Calculated properties

Formula, Symmetry, Method, ΔH_f [eV/atom]
hexagonal YGaO3, P63cm, optPBE-vdW, -3.0